DFT results

Bi2Se3 (space group P-3m1)
functional: r2SCAN+rVV10
Bi 6s orbital occupancy per atom: 2.0
mean energy of the filled bismuth 6s states measured from the valence band edge: -10.42 eV
Bi 6p orbital occupancy per atom: 2.3
Se 4p orbital occupancy per atom: 4.5
mean energy of the filled selenium 4p states measured from the valence band edge: -2.35 eV

Pt12MnHf3 (space group P4/mmm)
functional: r2SCAN
Hf-5d N(EF) per eV per Hf atom: 0.14
Mn-3d N(EF) per eV per Mn atom: 0.19
Pt-5d N(EF) per eV per Pt atom: 0.45

IrRhZr2Ge2 (space group Pmc21)
functional: r2SCAN
ΔEf: -0.99 eV/atom

strontium hydride (space group P63/mmc)
functional: r2SCAN
mean Bader charge on strontium atoms: 1.48 e
mean Bader charge on hydrogen atoms: -0.74 e

Ga2Pd3 (space group R-3m)
functional: r2SCAN
hyperbolic window width: 0.00 eV
mean imaginary part of the interband dielectric function from 800 to 2500 nm: 27

ScSmSe3 (space group Cmcm)
functional: r2SCAN shifted to the HSE06 gap
long-wavelength refractive index: 2.90
clamped-ion dielectric permittivity ε(∞): 8.39
real part of the complex refractive index at 589 nm: 3.32
long-wavelength birefringence: 0.094
birefringence value (Δn) at λ = 589 nm: 0.080
direct absorption onset at α = 1 μm⁻¹: 1.87 eV

Ga5InBa5 (space group P-6m2)
functional: r2SCAN
ε2 at 0.5 eV excluding the intraband (Drude) term: 18
ε2 at 0.75 eV excluding the intraband (Drude) term: 29
ε2 at 1 eV excluding the intraband (Drude) term: 29
ε2 at 1.25 eV excluding the intraband (Drude) term: 24
ε2 at 1.5 eV excluding the intraband (Drude) term: 21
ε2 at 2 eV excluding the intraband (Drude) term: 18

CsPaPt2Sb2 (space group P-3m1)
functional: r2SCAN+rVV10
Pa-6d N(EF) per eV per Pa atom: 0.82
Pa-5f N(EF) per eV per Pa atom: 1.08
Pt-5d N(EF) per eV per Pt atom: 0.19
Sb-5s N(EF) per eV per Sb atom: 0.004
Sb-5p N(EF) per eV per Sb atom: 0.34

UK5Br8 (space group I-4)
functional: r2SCAN+U shifted to the HSE06 gap
long-wavelength refractive index: 1.74
clamped-ion dielectric permittivity ε(∞): 3.04
real part of the complex refractive index at 589 nm: 1.77
long-wavelength birefringence: 0.007
birefringence value (Δn) at λ = 589 nm: 0.010
Abbe no.: 32

Cu2Ag3 (space group P4/nmm)
functional: r2SCAN
shortest Cu–Cu bond length: 2.46 Å
Cu–Ag nearest-neighbor distance: 2.69 Å
shortest Ag–Ag bond length: 2.89 Å

Al5CuPdBa (space group Imm2)
functional: r2SCAN
Ba 5p orbital occupancy per atom: 5.9
mean energy of the filled barium 5p states measured from the Fermi level: -13.32 eV
Pd 4d orbital occupancy per atom: 9.3
mean energy of the filled palladium 4d states measured from the Fermi level: -4.32 eV
Cu 3d orbital occupancy per atom: 9.7
mean energy of the filled copper 3d states measured from the Fermi level: -3.99 eV

Li2TaSbO6 (space group R3)
functional: r2SCAN
magnitude of the Sb quadrupole coupling constant: 1.26 MHz
highest ν_NQR(Sb): 0.377 MHz

ordered RbI0.5Br0.5 (space group R-3m)
functional: r2SCAN+rVV10
effective hole mass parallel to the ab plane: 2.6 m0
c-axis hole effective mass: 19 m0

GaFeTa (space group Imma)
functional: r2SCAN
absolute local spin moment on Fe including SOC: 2.32 μB
net μ_spin (SOC): 2.27 μB per formula unit

WMo4Si3 (space group I4/mcm)
functional: r2SCAN
C11: 472 GPa
C12: 185 GPa
C13: 151 GPa
C33: 439 GPa
C44: 113 GPa
C66: 149 GPa

AuS2Cl2 (space group P-1)
functional: r2SCAN+rVV10
calculated lowest direct bandgap including spin-orbit interaction: 1.04 eV